Relaxed structures from a DFT study of these cases:
- H in place of one Ru atom in the top plane of the stepped Ru(10-15) surface; H sits at the side of the vacancy
- H in place of one Ru atom 0.8 Å below the stepped Ru(10-15) surface; H sits at the side of the vacancy
- H in place of one Ru atom 2.3 Å below the stepped Ru(10-15) surface; H sits at the side of the vacancy
- H in place of one Ru atom 3.9 Å below the stepped Ru(10-15) surface; H sits at the side of the vacancy

They can include metastable forms, forms that only their symmetry keeps from distorting, and reference structures, such as a clean host or a free molecule. Many lattices were held, and may come from another functional. Learned potentials proposed many of the starting structures, and made any amorphous part.

A slab (1 H and 77 Ru atoms), relaxed in rev-vdW-DF2 with the first 21 atoms held:
78
Lattice="12.5576 0 0 -0.8766 8.0795 0 0 0 23.3" pbc="T T F"
Ru 1.042 0.113 5.5
Ru 0.75 2.806 5.5
Ru 0.458 5.499 5.5
Ru 6.737 2.093 5.634
Ru 6.444 4.787 5.634
Ru 6.152 7.48 5.634
Ru 11.262 1.222 6.303
Ru 10.97 3.915 6.303
Ru 10.678 6.608 6.303
Ru 4.691 0.509 6.437
Ru 4.399 3.202 6.437
Ru 4.107 5.895 6.437
Ru 8.925 2.331 7.106
Ru 8.632 5.024 7.106
Ru 8.34 7.717 7.106
Ru 2.354 1.618 7.24
Ru 2.061 4.311 7.24
Ru 1.769 7.004 7.24
Ru 6.879 0.746 7.909
Ru 6.587 3.439 7.909
Ru 6.295 6.133 7.909
Ru 0.293 0.031 7.946
Ru 0.002 2.724 7.944
Ru -0.29 5.415 7.943
Ru 4.547 1.854 8.672
Ru 4.241 4.547 8.66
Ru 3.961 7.244 8.673
Ru 10.53 1.144 8.794
Ru 10.241 3.837 8.792
Ru 9.947 6.529 8.791
Ru 2.493 0.27 9.489
Ru 2.204 2.965 9.492
Ru 1.911 5.656 9.493
Ru 8.195 2.257 9.616
Ru 7.904 4.945 9.619
Ru 7.612 7.634 9.617
Ru 0.142 1.377 10.252
Ru -0.138 4.072 10.257
Ru -0.438 6.762 10.251
Ru 6.15 0.667 10.439
Ru 5.852 3.37 10.437
Ru 5.561 6.041 10.436
Ru 10.373 2.488 11.093
Ru 10.088 5.182 11.09
Ru 9.79 7.875 11.092
Ru 3.794 1.773 11.224
Ru 3.509 4.467 11.239
Ru 3.208 7.159 11.225
Ru 8.346 0.906 11.894
Ru 8.05 3.599 11.903
Ru 7.758 6.29 11.901
Ru 1.757 0.189 12.025
Ru 1.465 2.881 12.015
Ru 1.172 5.577 12.014
Ru 6.012 2.031 12.686
Ru 5.672 4.705 12.727
Ru 5.431 7.384 12.683
Ru 11.987 1.304 12.811
Ru 11.7 3.997 12.813
Ru 11.4 6.687 12.815
Ru 3.909 0.424 13.516
Ru 3.641 3.123 13.489
Ru 3.35 5.802 13.491
Ru 9.347 5.103 13.626
Ru 9.602 2.415 13.662
Ru 9.026 7.779 13.656
Ru 1.563 1.531 14.237
Ru 1.298 4.226 14.219
Ru 0.973 6.916 14.237
Ru 7.575 0.824 14.352
Ru 7.335 3.479 14.372
Ru 7.036 6.259 14.37
Ru 11.874 2.658 14.954
Ru 11.598 5.337 14.964
Ru 11.287 8.043 14.956
Ru 5.316 1.856 15.098
Ru 4.715 7.402 15.092
H 6.808 4.83 15.452

A slab (1 H and 77 Ru atoms), relaxed in rev-vdW-DF2 with the first 21 atoms held:
78
Lattice="12.5576 0 0 -0.8766 8.0795 0 0 0 23.3" pbc="T T F"
Ru 1.042 0.113 5.5
Ru 0.75 2.806 5.5
Ru 0.458 5.499 5.5
Ru 6.737 2.093 5.634
Ru 6.444 4.787 5.634
Ru 6.152 7.48 5.634
Ru 11.262 1.222 6.303
Ru 10.97 3.915 6.303
Ru 10.678 6.608 6.303
Ru 4.691 0.509 6.437
Ru 4.399 3.202 6.437
Ru 4.107 5.895 6.437
Ru 8.925 2.331 7.106
Ru 8.632 5.024 7.106
Ru 8.34 7.717 7.106
Ru 2.354 1.618 7.24
Ru 2.061 4.311 7.24
Ru 1.769 7.004 7.24
Ru 6.879 0.746 7.909
Ru 6.587 3.439 7.909
Ru 6.295 6.133 7.909
Ru 0.292 0.031 7.947
Ru 0.002 2.724 7.944
Ru -0.291 5.415 7.943
Ru 4.546 1.853 8.671
Ru 4.239 4.548 8.658
Ru 3.96 7.243 8.677
Ru 10.53 1.144 8.794
Ru 10.242 3.836 8.791
Ru 9.947 6.529 8.793
Ru 2.495 0.27 9.491
Ru 2.204 2.966 9.492
Ru 1.911 5.657 9.492
Ru 8.195 2.255 9.613
Ru 7.902 4.943 9.616
Ru 7.61 7.637 9.611
Ru -0.437 6.762 10.249
Ru 0.141 1.377 10.252
Ru -0.136 4.072 10.256
Ru 6.151 0.669 10.436
Ru 5.849 3.371 10.437
Ru 5.565 6.038 10.435
Ru 10.375 2.489 11.093
Ru 10.087 5.182 11.088
Ru 9.786 7.875 11.096
Ru 3.795 1.775 11.223
Ru 3.513 4.471 11.239
Ru 3.212 7.162 11.233
Ru 8.35 0.902 11.893
Ru 8.051 3.603 11.908
Ru 7.765 6.286 11.894
Ru 1.75 0.185 12.021
Ru 1.465 2.88 12.016
Ru 1.171 5.578 12.02
Ru 6.009 2.027 12.688
Ru 5.677 4.702 12.736
Ru 5.437 7.387 12.692
Ru 11.983 1.306 12.812
Ru 11.702 3.999 12.811
Ru 11.4 6.685 12.811
Ru 3.899 0.438 13.516
Ru 3.642 3.129 13.496
Ru 3.355 5.802 13.49
Ru 9.332 5.101 13.635
Ru 9.603 2.418 13.664
Ru 9.019 7.778 13.665
Ru 1.559 1.529 14.238
Ru 1.3 4.225 14.22
Ru 0.966 6.915 14.239
Ru 7.333 3.496 14.34
Ru 7.588 0.836 14.35
Ru 7.025 6.228 14.378
Ru 11.872 2.662 14.955
Ru 11.589 5.335 14.961
Ru 11.281 8.041 14.953
Ru 5.31 1.849 15.095
Ru 4.756 7.396 15.093
H 5.849 6.13 15.783

A slab (1 H and 77 Ru atoms), relaxed in rev-vdW-DF2 with the first 21 atoms held:
78
Lattice="12.5576 0 0 -0.8766 8.0795 0 0 0 23.3" pbc="T T F"
Ru 1.042 0.113 5.5
Ru 0.75 2.806 5.5
Ru 0.458 5.499 5.5
Ru 6.737 2.093 5.634
Ru 6.444 4.787 5.634
Ru 6.152 7.48 5.634
Ru 11.262 1.222 6.303
Ru 10.97 3.915 6.303
Ru 10.678 6.608 6.303
Ru 4.691 0.509 6.437
Ru 4.399 3.202 6.437
Ru 4.107 5.895 6.437
Ru 8.925 2.331 7.106
Ru 8.632 5.024 7.106
Ru 8.34 7.717 7.106
Ru 2.354 1.618 7.24
Ru 2.061 4.311 7.24
Ru 1.769 7.004 7.24
Ru 6.879 0.746 7.909
Ru 6.587 3.439 7.909
Ru 6.295 6.133 7.909
Ru 0.291 0.03 7.95
Ru -0.289 5.416 7.95
Ru 0.001 2.723 7.952
Ru 4.533 1.854 8.657
Ru 4.241 4.55 8.657
Ru 3.949 7.24 8.658
Ru 10.527 1.145 8.788
Ru 10.237 3.836 8.79
Ru 9.944 6.529 8.793
Ru 2.496 0.271 9.492
Ru 2.202 2.963 9.492
Ru 1.918 5.657 9.501
Ru 8.195 2.249 9.616
Ru 7.891 4.948 9.61
Ru 7.605 7.632 9.614
Ru 0.141 1.375 10.263
Ru -0.151 4.07 10.26
Ru -0.437 6.764 10.253
Ru 6.134 0.665 10.422
Ru 5.84 3.364 10.411
Ru 5.559 6.054 10.43
Ru 10.372 2.486 11.083
Ru 10.079 5.185 11.083
Ru 9.791 7.872 11.073
Ru 3.791 1.771 11.233
Ru 3.51 4.463 11.23
Ru 3.218 7.16 11.234
Ru 8.337 0.901 11.903
Ru 8.039 3.597 11.885
Ru 7.719 6.288 11.927
Ru 1.753 0.188 12.013
Ru 1.466 2.881 12.016
Ru 1.17 5.576 12.01
Ru 5.989 2.022 12.684
Ru 5.755 4.742 12.686
Ru 5.462 7.378 12.686
Ru 11.965 1.288 12.834
Ru 11.67 4.008 12.829
Ru 11.394 6.692 12.829
Ru 3.346 5.805 13.498
Ru 3.915 0.421 13.562
Ru 9.635 2.421 13.641
Ru 3.63 3.116 13.568
Ru 9.363 5.08 13.589
Ru 9.069 7.804 13.622
Ru 1.57 1.537 14.216
Ru 1.266 4.229 14.219
Ru 0.993 6.908 14.222
Ru 7.279 3.461 14.328
Ru 7.559 0.843 14.371
Ru 11.884 2.659 14.978
Ru 5.065 4.632 15.035
Ru 11.597 5.351 14.98
Ru 4.757 7.32 15.037
H 7.888 7.707 14.972
Ru 11.329 8.037 14.989
Ru 5.316 1.931 15.108

A slab (1 H and 77 Ru atoms), relaxed in rev-vdW-DF2 with the first 21 atoms held:
78
Lattice="12.5576 0 0 -0.8766 8.0795 0 0 0 23.3" pbc="T T F"
Ru 1.042 0.113 5.5
Ru 0.75 2.806 5.5
Ru 0.458 5.499 5.5
Ru 6.737 2.093 5.634
Ru 6.444 4.787 5.634
Ru 6.152 7.48 5.634
Ru 11.262 1.222 6.303
Ru 10.97 3.915 6.303
Ru 10.678 6.608 6.303
Ru 4.691 0.509 6.437
Ru 4.399 3.202 6.437
Ru 4.107 5.895 6.437
Ru 8.925 2.331 7.106
Ru 8.632 5.024 7.106
Ru 8.34 7.717 7.106
Ru 2.354 1.618 7.24
Ru 2.061 4.311 7.24
Ru 1.769 7.004 7.24
Ru 6.879 0.746 7.909
Ru 6.587 3.439 7.909
Ru 6.295 6.133 7.909
Ru 0.292 0.031 7.949
Ru 0.001 2.725 7.952
Ru -0.29 5.416 7.95
Ru 4.533 1.854 8.657
Ru 4.242 4.548 8.659
Ru 3.949 7.237 8.657
Ru 10.528 1.144 8.79
Ru 10.235 3.835 8.788
Ru 9.944 6.53 8.793
Ru 2.496 0.271 9.491
Ru 2.203 2.963 9.493
Ru 1.918 5.656 9.501
Ru 8.193 2.256 9.616
Ru 7.895 4.95 9.614
Ru 7.601 7.633 9.61
Ru 0.143 1.377 10.26
Ru -0.153 4.07 10.263
Ru -0.437 6.765 10.253
Ru 6.132 0.661 10.412
Ru 5.843 3.361 10.42
Ru 5.56 6.05 10.43
Ru 10.371 2.493 11.083
Ru 10.083 5.186 11.073
Ru 9.788 7.872 11.084
Ru 3.79 1.774 11.234
Ru 3.51 4.468 11.233
Ru 3.218 7.163 11.231
Ru 8.332 0.904 11.886
Ru 8.044 3.601 11.902
Ru 7.718 6.289 11.926
Ru 1.758 0.189 12.012
Ru 1.465 2.884 12.016
Ru 1.165 5.577 12.009
Ru 5.993 2.006 12.682
Ru 5.748 4.738 12.685
Ru 5.468 7.375 12.686
Ru 11.969 1.288 12.825
Ru 11.666 4.008 12.836
Ru 11.395 6.685 12.828
Ru 3.341 5.816 13.498
Ru 3.923 0.428 13.568
Ru 9.637 2.395 13.643
Ru 3.624 3.117 13.562
Ru 9.362 5.101 13.621
Ru 9.068 7.821 13.589
Ru 1.568 1.535 14.213
Ru 1.27 4.227 14.221
Ru 0.991 6.91 14.222
Ru 7.56 0.877 14.328
Ru 7.272 3.492 14.372
Ru 11.885 2.646 14.976
Ru 5.045 4.64 15.036
H 8.183 4.942 14.968
Ru 11.614 5.36 14.99
Ru 4.774 7.332 15.035
Ru 11.313 8.045 14.978
Ru 5.315 1.939 15.109

A slab (1 H and 77 Ru atoms), relaxed in rev-vdW-DF2 with the first 21 atoms held:
78
Lattice="12.5576 0 0 -0.8766 8.0795 0 0 0 23.3" pbc="T T F"
Ru 1.042 0.113 5.5
Ru 0.75 2.806 5.5
Ru 0.458 5.499 5.5
Ru 6.737 2.093 5.634
Ru 6.444 4.787 5.634
Ru 6.152 7.48 5.634
Ru 11.262 1.222 6.303
Ru 10.97 3.915 6.303
Ru 10.678 6.608 6.303
Ru 4.691 0.509 6.437
Ru 4.399 3.202 6.437
Ru 4.107 5.895 6.437
Ru 8.925 2.331 7.106
Ru 8.632 5.024 7.106
Ru 8.34 7.717 7.106
Ru 2.354 1.618 7.24
Ru 2.061 4.311 7.24
Ru 1.769 7.004 7.24
Ru 6.879 0.746 7.909
Ru 6.587 3.439 7.909
Ru 6.295 6.133 7.909
Ru 0.292 0.031 7.949
Ru -0.289 5.416 7.949
Ru 0 2.724 7.951
Ru 4.534 1.854 8.659
Ru 4.241 4.549 8.66
Ru 3.948 7.238 8.659
Ru 10.529 1.143 8.792
Ru 10.237 3.837 8.792
Ru 9.945 6.53 8.795
Ru 2.496 0.27 9.491
Ru 2.203 2.963 9.493
Ru 1.919 5.656 9.502
Ru 8.194 2.252 9.612
Ru 7.894 4.951 9.608
Ru 7.606 7.631 9.609
Ru -0.435 6.763 10.25
Ru 0.142 1.377 10.26
Ru -0.151 4.072 10.26
Ru 6.132 0.663 10.42
Ru 5.841 3.362 10.418
Ru 5.562 6.052 10.43
Ru 10.37 2.49 11.085
Ru 10.081 5.185 11.089
Ru 9.789 7.871 11.092
Ru 3.793 1.773 11.237
Ru 3.51 4.467 11.233
Ru 3.216 7.161 11.234
Ru 8.335 0.901 11.881
Ru 8.041 3.6 11.882
Ru 7.716 6.288 11.932
Ru 1.75 0.187 12.013
Ru 1.46 2.884 12.016
Ru 1.172 5.577 12.015
Ru 5.997 2.013 12.69
Ru 5.746 4.736 12.683
Ru 5.458 7.377 12.683
Ru 11.969 1.289 12.825
Ru 11.674 4.009 12.828
Ru 11.408 6.688 12.818
Ru 3.91 0.435 13.548
Ru 3.621 3.107 13.547
Ru 3.361 5.813 13.514
Ru 9.634 2.409 13.647
Ru 9.361 5.087 13.595
Ru 9.064 7.814 13.599
Ru 1.562 1.537 14.222
Ru 1.275 4.227 14.222
Ru 0.996 6.911 14.224
Ru 7.557 0.857 14.329
Ru 7.272 3.475 14.33
Ru 11.876 2.657 14.97
Ru 11.589 5.354 14.975
Ru 11.301 8.033 14.968
Ru 5.294 1.934 15.105
Ru 5.105 4.609 15.059
Ru 4.803 7.367 15.06
H 5.35 6.032 16.139

A slab (1 H and 77 Ru atoms), relaxed in rev-vdW-DF2 with the first 21 atoms held:
78
Lattice="12.5576 0 0 -0.8766 8.0795 0 0 0 23.3" pbc="T T F"
Ru 1.042 0.113 5.5
Ru 0.75 2.806 5.5
Ru 0.458 5.499 5.5
Ru 6.737 2.093 5.634
Ru 6.444 4.787 5.634
Ru 6.152 7.48 5.634
Ru 11.262 1.222 6.303
Ru 10.97 3.915 6.303
Ru 10.678 6.608 6.303
Ru 4.691 0.509 6.437
Ru 4.399 3.202 6.437
Ru 4.107 5.895 6.437
Ru 8.925 2.331 7.106
Ru 8.632 5.024 7.106
Ru 8.34 7.717 7.106
Ru 2.354 1.618 7.24
Ru 2.061 4.311 7.24
Ru 1.769 7.004 7.24
Ru 6.879 0.746 7.909
Ru 6.587 3.439 7.909
Ru 6.295 6.133 7.909
Ru 0.29 0.03 7.944
Ru -0.002 2.723 7.944
Ru -0.291 5.417 7.949
Ru 4.536 1.854 8.659
Ru 4.243 4.549 8.663
Ru 3.951 7.239 8.665
Ru 10.537 1.143 8.817
Ru 10.237 3.833 8.788
Ru 9.945 6.534 8.788
Ru 2.495 0.272 9.491
Ru 2.203 2.962 9.491
Ru 1.913 5.657 9.491
Ru 8.194 2.252 9.615
Ru 7.893 4.943 9.604
Ru 7.611 7.639 9.613
Ru 0.163 1.379 10.235
Ru -0.144 4.067 10.237
Ru -0.437 6.767 10.237
Ru 6.142 0.667 10.432
Ru 5.845 3.359 10.427
Ru 5.551 6.051 10.429
Ru 10.373 2.493 11.1
Ru 10.065 5.18 11.077
Ru 9.79 7.869 11.099
Ru 3.796 1.772 11.243
Ru 3.492 4.453 11.238
Ru 3.193 7.171 11.239
H 11.617 1.261 11.727
Ru 8.353 0.905 11.894
Ru 8.053 3.593 11.896
Ru 7.757 6.296 11.896
Ru 1.738 0.181 12.013
Ru 1.445 2.887 12.014
Ru 1.163 5.575 12.012
Ru 6.014 2.015 12.691
Ru 5.713 4.705 12.701
Ru 5.416 7.401 12.693
Ru 11.695 4.037 12.784
Ru 11.411 6.644 12.784
Ru 3.334 5.81 13.544
Ru 3.911 0.431 13.553
Ru 3.623 3.111 13.551
Ru 9.357 5.103 13.636
Ru 9.646 2.417 13.681
Ru 9.065 7.787 13.677
Ru 1.46 1.522 14.136
Ru 1.272 4.23 14.211
Ru 0.979 6.91 14.211
Ru 7.565 0.819 14.357
Ru 7.294 3.503 14.357
Ru 6.997 6.223 14.353
Ru 12.079 0 14.819
Ru 11.794 2.595 14.824
Ru 11.577 5.345 14.98
Ru 5.332 1.941 15.106
Ru 5.043 4.633 15.11
Ru 4.745 7.325 15.109

A slab (1 H and 77 Ru atoms), relaxed in rev-vdW-DF2 with the first 21 atoms held:
78
Lattice="12.5576 0 0 -0.8766 8.0795 0 0 0 23.3" pbc="T T F"
Ru 1.042 0.113 5.5
Ru 0.75 2.806 5.5
Ru 0.458 5.499 5.5
Ru 6.737 2.093 5.634
Ru 6.444 4.787 5.634
Ru 6.152 7.48 5.634
Ru 11.262 1.222 6.303
Ru 10.97 3.915 6.303
Ru 10.678 6.608 6.303
Ru 4.691 0.509 6.437
Ru 4.399 3.202 6.437
Ru 4.107 5.895 6.437
Ru 8.925 2.331 7.106
Ru 8.632 5.024 7.106
Ru 8.34 7.717 7.106
Ru 2.354 1.618 7.24
Ru 2.061 4.311 7.24
Ru 1.769 7.004 7.24
Ru 6.879 0.746 7.909
Ru 6.587 3.439 7.909
Ru 6.295 6.133 7.909
Ru 0.29 0.032 7.948
Ru -0.003 2.719 7.947
Ru -0.29 5.42 7.948
Ru 4.535 1.854 8.659
Ru 4.241 4.548 8.664
Ru 3.951 7.24 8.666
Ru 10.535 1.14 8.816
Ru 10.236 3.833 8.789
Ru 9.945 6.534 8.79
Ru 2.496 0.274 9.492
Ru 2.208 2.963 9.491
Ru 1.914 5.659 9.491
Ru 8.197 2.251 9.616
Ru 7.895 4.944 9.606
Ru 7.615 7.64 9.615
Ru 0.136 1.371 10.247
Ru -0.141 4.081 10.22
Ru -0.437 6.77 10.24
Ru 6.144 0.667 10.431
Ru 5.847 3.359 10.427
Ru 5.552 6.051 10.427
Ru 10.379 2.471 11.088
Ru 10.062 5.181 11.078
Ru 9.797 7.886 11.088
Ru 3.798 1.774 11.243
Ru 3.495 4.456 11.239
Ru 3.195 7.173 11.242
Ru 8.357 0.906 11.892
H 12.106 2.274 11.854
Ru 8.055 3.594 11.895
Ru 7.758 6.292 11.893
Ru 1.736 0.179 12.013
Ru 1.451 2.884 12.02
Ru 1.166 5.576 12.012
Ru 6.015 2.015 12.691
Ru 5.721 4.708 12.699
Ru 5.42 7.402 12.691
Ru 11.701 4.033 12.793
Ru 11.409 6.658 12.777
Ru 3.34 5.811 13.545
Ru 3.913 0.433 13.556
Ru 3.628 3.113 13.553
Ru 9.357 5.104 13.636
Ru 9.657 2.411 13.676
Ru 9.08 7.798 13.657
Ru 1.475 1.517 14.152
Ru 1.281 4.234 14.216
Ru 0.978 6.909 14.21
Ru 7.57 0.822 14.355
Ru 7.303 3.504 14.356
Ru 7.003 6.226 14.351
Ru 12.083 0.009 14.815
Ru 11.799 2.601 14.847
Ru 11.579 5.343 14.974
Ru 5.338 1.94 15.108
Ru 5.05 4.634 15.109
Ru 4.752 7.326 15.108

A slab (1 H and 77 Ru atoms), relaxed in rev-vdW-DF2 with the first 21 atoms held:
78
Lattice="12.5576 0 0 -0.8766 8.0795 0 0 0 23.3" pbc="T T F"
Ru 1.042 0.113 5.5
Ru 0.75 2.806 5.5
Ru 0.458 5.499 5.5
Ru 6.737 2.093 5.634
Ru 6.444 4.787 5.634
Ru 6.152 7.48 5.634
Ru 11.262 1.222 6.303
Ru 10.97 3.915 6.303
Ru 10.678 6.608 6.303
Ru 4.691 0.509 6.437
Ru 4.399 3.202 6.437
Ru 4.107 5.895 6.437
Ru 8.925 2.331 7.106
Ru 8.632 5.024 7.106
Ru 8.34 7.717 7.106
Ru 2.354 1.618 7.24
Ru 2.061 4.311 7.24
Ru 1.769 7.004 7.24
Ru 6.879 0.746 7.909
Ru 6.587 3.439 7.909
Ru 6.295 6.133 7.909
Ru -0.293 5.416 7.949
Ru 0.287 0.034 7.95
Ru -0.004 2.719 7.951
Ru 4.534 1.854 8.656
Ru 4.24 4.547 8.664
Ru 3.946 7.24 8.664
Ru 10.537 1.144 8.813
Ru 10.237 3.83 8.794
Ru 9.945 6.535 8.793
Ru 2.495 0.273 9.489
Ru 2.203 2.961 9.489
Ru 1.912 5.656 9.488
Ru 8.202 2.251 9.618
Ru 7.893 4.944 9.604
Ru 7.617 7.64 9.616
Ru -0.147 4.062 10.24
Ru -0.44 6.77 10.24
Ru 0.128 1.374 10.251
Ru 6.142 0.667 10.43
Ru 5.846 3.358 10.424
Ru 5.551 6.051 10.424
Ru 10.395 2.465 11.087
Ru 10.063 5.18 11.074
Ru 9.805 7.901 11.086
Ru 3.795 1.773 11.237
Ru 3.493 4.453 11.236
Ru 3.191 7.17 11.234
Ru 8.349 0.905 11.89
Ru 8.055 3.597 11.899
Ru 7.758 6.292 11.898
Ru 1.722 0.19 12.01
Ru 1.43 2.874 12.01
Ru 1.166 5.574 12.003
Ru 6.011 2.015 12.688
Ru 5.724 4.705 12.697
Ru 5.412 7.4 12.691
Ru 11.691 4.027 12.787
Ru 11.405 6.656 12.787
Ru 3.914 0.43 13.546
Ru 3.626 3.11 13.546
Ru 3.352 5.81 13.527
Ru 9.641 2.411 13.649
Ru 9.361 5.104 13.622
Ru 9.058 7.792 13.645
Ru 1.456 1.522 14.143
Ru 1.277 4.233 14.2
Ru 0.987 6.907 14.199
Ru 6.999 6.225 14.348
Ru 7.556 0.818 14.352
Ru 7.297 3.502 14.352
Ru 11.842 2.629 14.853
Ru 11.255 8.057 14.85
H 10.621 1.155 14.956
Ru 11.612 5.35 14.979
Ru 5.33 1.94 15.104
Ru 5.047 4.631 15.108
Ru 4.748 7.323 15.11

A slab (1 H and 77 Ru atoms), relaxed in rev-vdW-DF2 with the first 21 atoms held:
78
Lattice="12.5576 0 0 -0.8766 8.0795 0 0 0 23.3" pbc="T T F"
Ru 1.042 0.113 5.5
Ru 0.75 2.806 5.5
Ru 0.458 5.499 5.5
Ru 6.737 2.093 5.634
Ru 6.444 4.787 5.634
Ru 6.152 7.48 5.634
Ru 11.262 1.222 6.303
Ru 10.97 3.915 6.303
Ru 10.678 6.608 6.303
Ru 4.691 0.509 6.437
Ru 4.399 3.202 6.437
Ru 4.107 5.895 6.437
Ru 8.925 2.331 7.106
Ru 8.632 5.024 7.106
Ru 8.34 7.717 7.106
Ru 2.354 1.618 7.24
Ru 2.061 4.311 7.24
Ru 1.769 7.004 7.24
Ru 6.879 0.746 7.909
Ru 6.587 3.439 7.909
Ru 6.295 6.133 7.909
Ru 0.002 2.729 7.949
Ru -0.287 5.413 7.949
Ru 0.293 0.03 7.95
Ru 4.534 1.854 8.655
Ru 4.199 4.542 8.651
Ru 3.949 7.241 8.657
Ru 10.525 1.144 8.793
Ru 10.24 3.837 8.798
Ru 9.943 6.528 8.794
Ru 2.487 0.271 9.486
Ru 2.209 2.986 9.484
Ru 1.92 5.636 9.486
Ru 8.183 2.261 9.618
Ru 7.898 4.945 9.613
Ru 7.604 7.627 9.621
Ru 0.144 1.374 10.246
Ru -0.437 6.766 10.244
Ru -0.131 4.072 10.253
Ru 6.141 0.665 10.427
Ru 5.862 3.336 10.43
Ru 5.564 6.077 10.429
H 4.46 4.571 10.518
Ru 10.369 2.488 11.087
Ru 10.08 5.181 11.089
Ru 9.791 7.875 11.094
Ru 3.805 1.744 11.224
Ru 3.213 7.192 11.224
Ru 8.349 0.904 11.911
Ru 8.059 3.6 11.902
Ru 7.766 6.291 11.9
Ru 1.752 0.189 12.005
Ru 1.476 2.887 11.996
Ru 1.182 5.576 11.998
Ru 6.007 2.015 12.692
Ru 5.68 4.702 12.697
Ru 5.424 7.396 12.692
Ru 12.01 1.325 12.805
Ru 11.692 3.996 12.817
Ru 11.429 6.672 12.808
Ru 3.918 0.423 13.528
Ru 3.657 3.124 13.516
Ru 3.366 5.807 13.512
Ru 9.644 2.406 13.641
Ru 9.35 5.104 13.64
Ru 9.062 7.797 13.653
Ru 1.584 1.549 14.216
Ru 1.297 4.226 14.196
Ru 1.002 6.903 14.219
Ru 7.268 3.522 14.349
Ru 6.979 6.196 14.348
Ru 7.557 0.818 14.36
Ru 11.297 8.042 14.944
Ru 11.906 2.663 14.968
Ru 11.616 5.345 14.968
Ru 5.302 1.952 15.099
Ru 5.032 4.631 15.094
Ru 4.719 7.303 15.096

A slab (1 H and 77 Ru atoms), relaxed in rev-vdW-DF2 with the first 21 atoms held:
78
Lattice="12.5576 0 0 -0.8766 8.0795 0 0 0 23.3" pbc="T T F"
Ru 1.042 0.113 5.5
Ru 0.75 2.806 5.5
Ru 0.458 5.499 5.5
Ru 6.737 2.093 5.634
Ru 6.444 4.787 5.634
Ru 6.152 7.48 5.634
Ru 11.262 1.222 6.303
Ru 10.97 3.915 6.303
Ru 10.678 6.608 6.303
Ru 4.691 0.509 6.437
Ru 4.399 3.202 6.437
Ru 4.107 5.895 6.437
Ru 8.925 2.331 7.106
Ru 8.632 5.024 7.106
Ru 8.34 7.717 7.106
Ru 2.354 1.618 7.24
Ru 2.061 4.311 7.24
Ru 1.769 7.004 7.24
Ru 6.879 0.746 7.909
Ru 6.587 3.439 7.909
Ru 6.295 6.133 7.909
Ru 0.293 0.029 7.95
Ru 0.001 2.729 7.947
Ru -0.289 5.412 7.947
Ru 4.54 1.843 8.64
Ru 4.214 4.557 8.657
Ru 3.952 7.235 8.664
Ru 10.524 1.145 8.793
Ru 10.24 3.837 8.798
Ru 9.945 6.529 8.794
Ru 2.489 0.268 9.487
Ru 2.21 2.992 9.489
Ru 1.923 5.643 9.485
Ru 8.179 2.258 9.619
Ru 7.9 4.944 9.61
Ru 7.596 7.624 9.623
Ru 0.142 1.374 10.244
Ru -0.435 6.767 10.244
H 3.917 3.497 10.341
Ru -0.133 4.073 10.252
Ru 6.144 0.666 10.425
Ru 5.853 3.365 10.429
Ru 5.563 6.061 10.422
Ru 10.366 2.487 11.086
Ru 10.08 5.181 11.089
Ru 9.79 7.875 11.092
Ru 3.804 1.745 11.237
Ru 3.214 7.179 11.222
Ru 8.347 0.903 11.91
Ru 8.054 3.6 11.898
Ru 7.764 6.286 11.897
Ru 1.751 0.19 12.006
Ru 1.46 2.883 12.006
Ru 1.18 5.572 11.999
Ru 6.009 2.018 12.687
Ru 5.679 4.709 12.689
Ru 5.423 7.392 12.684
Ru 12.009 1.323 12.805
Ru 11.689 3.995 12.818
Ru 11.426 6.671 12.807
Ru 3.917 0.418 13.524
Ru 3.649 3.12 13.538
Ru 3.367 5.801 13.5
Ru 9.637 2.405 13.642
Ru 9.347 5.104 13.638
Ru 9.058 7.795 13.651
Ru 1.58 1.545 14.221
Ru 1.292 4.226 14.201
Ru 1 6.903 14.218
Ru 7.265 3.52 14.349
Ru 6.977 6.196 14.344
Ru 7.554 0.817 14.357
Ru 11.292 8.036 14.944
Ru 11.899 2.661 14.967
Ru 11.613 5.346 14.968
Ru 5.303 1.946 15.098
Ru 5.026 4.628 15.09
Ru 4.717 7.3 15.091
